First-principles data

| Crystal | Space group | Case | Theory | Remark | Formation enthalpy [eV] |
|---|---|---|---|---|---|
| Cd₂HgZnS₄ | P1 | neutral Hg vacancy (VHg), 32-atom cell, from the pure elements | GGA-PBEsol | doubtful | 2.9 |
| ZrTi₆Sn₄ | R3̄m | neutral Sn self-interstitial (Snᵢ), 33-atom cell, from the pure elements | WC | doubtful: it includes the strain energy of another functional's geometry | 3.0 |
| Ge₈SSe₃Te₄ | Pm | neutral Ge vacancy (VGe) (site 4 of 8), 32-atom cell, from the pure elements | r2SCAN+rVV10 | - | 0.5 |
| SrPdTe | P63/mmc | neutral Pd-on-Te antisite, 24-atom cell, from the pure elements | OFR2 | doubtful: it includes the strain energy of another functional's geometry | 2.7 |
| Hf₂ZrN₄ | Cmcm | neutral N vacancy (VN) (next to 3 Hf and 2 Zr), 42-atom cell, from the pure elements | r2SCAN meta-GGA | doubtful | 3.1 |
| TlPdF₃ | Pm3̄m | neutral Tl vacancy (VTl), 40-atom cell, from the pure elements | DFT-LDA | doubtful: it includes the strain energy of another functional's geometry | 1.8 |
| HInO₂ | P2₁3 | neutral H vacancy (VH), 64-atom cell, from the pure elements | DFT-LDA | doubtful: it includes the strain energy of another functional's geometry | 3.1 |
| VMo₅Ge₂ | P4̄m2 | neutral vanadium vacancy (Vac_V), 32-atom cell, from the pure elements | r2SCAN meta-GGA | doubtful | 2.6 |
| La2ZrRh4Sb3 | P-4m2 | neutral Sb interstitial, 30-atom cell, from the pure elements | GGA-PBEsol | - | 2.7 |
| V₂Mo₇ | P3̄m1 | neutral antisite Mo on the vanadium sublattice (Mo_V), 36-atom cell, Mo-rich | r2SCAN+rVV10+SOC | doubtful: it includes the strain energy of another functional's geometry | -0.1 |
| Zr₃Ge | P1 | neutral antisite Zr on the Ge sublattice (ZrGe), 32-atom cell, Zr-rich | GGA-PBEsol | - | 0.8 |
| Sr₄Zn₂AlSi₅ | P6̄m2 | neutral Si vacancy (VSi) (site 2 of 4), 36-atom cell, from the pure elements | HSE06 hybrid DFT | doubtful: it includes the strain energy of another functional's geometry | -0.5 |
| Sc₃Si | Pnma | neutral Sc vacancy (VSc) (12-fold site), 32-atom cell, Sc-rich | PET-OMAD-S (machine-learned potential) | - | 2.4 |
| CaLa₃Fe₄O₁₂ | Pm | neutral O vacancy (VO) (site 2 of 8), 40-atom cell, from the pure elements | HSE06 hybrid DFT | doubtful: it includes the strain energy of another functional's geometry | 1.7 |
| Au₂Al | Cmc2₁ | neutral Au vacancy (VAu) (9-fold site), 36-atom cell, Al-rich | r2SCAN meta-GGA | - | 0.2 |
| In₂Al₂NP₃ | Pmm2 | neutral antisite N on the P sublattice (NP) (site 1 of 2), 32-atom cell, from the pure elements | HSE06 hybrid DFT | doubtful: it includes the strain energy of another functional's geometry | 0.5 |
| Ca₂Ir₃AuGe₄ | P4̄m2 | neutral Ge vacancy (VGe) (site 2 of 3), 40-atom cell, from the pure elements | DFT-LDA | doubtful: it includes the strain energy of another functional's geometry | 2.4 |
| La8AsTe4S3 | R-3m | neutral As interstitial, 32-atom cell, from the pure elements | HSE06 hybrid DFT | doubtful: it includes the strain energy of another functional's geometry | 2.1 |
| Ti₃AuH₃ | Pm3̄n | neutral Au vacancy (VAu), 28-atom cell, from the pure elements | GGA-PBEsol | - | 3.8 |
| Rh₂Ni₅Al₇ | P2/m | neutral antisite Rh on the Al sublattice (RhAl) (site 4 of 4), 28-atom cell, from the pure elements | SevenNet-0 (machine-learned potential) | - | 1.0 |
| WSeTe | Pmmn | neutral Te vacancy, 24-atom cell, from the pure elements | rev-vdW-DF2 | - | 2.8 |
| ZrTaNb2 | P4/mmm | neutral Zr vacancy, 32-atom cell, from the pure elements | PET-MAD-S 1.6 (machine-learned potential) | - | 2.9 |
| Hf₃Ta₂C₅ | C2/m | neutral antisite Hf on the Ta sublattice (HfTa), 30-atom cell, from the pure elements | DFT-LDA | doubtful: it includes the strain energy of another functional's geometry | -0.8 |
| WIr2Rh | Amm2 | neutral W vacancy (site 1 of 2), 32-atom cell, from the pure elements | SevenNet-0 (machine-learned potential) | - | 3.2 |
| MoSi₇C₈ | I4̄m2 | neutral C vacancy (VC) (next to 1 Mo and 3 Si), 32-atom cell, from the pure elements | HSE06 hybrid DFT | doubtful: it includes the strain energy of another functional's geometry | 1.9 |
| Ga₂PSb | P1 | neutral Ga self-interstitial (Gaᵢ), 24-atom cell, from the pure elements | GGA-PBEsol | doubtful | 1.8 |
| BaPt₂Sb₂ | C2/m | neutral Ba vacancy (VBa), 40-atom cell, from the pure elements | rev-vdW-DF2 | doubtful: it includes the strain energy of another functional's geometry | 3.7 |
| Cd₄Hg₃S₆Se | R3m | neutral S vacancy (VS) (site 1 of 6), 42-atom cell, from the pure elements | r2SCAN meta-GGA | - | 3.1 |
| InGa4NAs4 | Cm | neutral In-on-Ga antisite (site 1 of 4), 30-atom cell, from the pure elements | AM05 | doubtful: it includes the strain energy of another functional's geometry | 0.6 |
| Ni₃Cu₃Al₂ | R3m | neutral Al vacancy (VAl) (8-fold site), 32-atom cell, from the pure elements | AM05 | doubtful: it includes the strain energy of another functional's geometry | 2.5 |
| Ba3Ru2O7 | I4/mmm | neutral Ru vacancy, 24-atom cell, from the pure elements | HSE06 hybrid DFT | doubtful: it includes the strain energy of another functional's geometry | 3.6 |
| CdZn₃SnO₆ | R3m | neutral O vacancy (VO) (next to 4 Zn), 33-atom cell, from the pure elements | HSE06 hybrid DFT | doubtful: it includes the strain energy of another functional's geometry | 2.8 |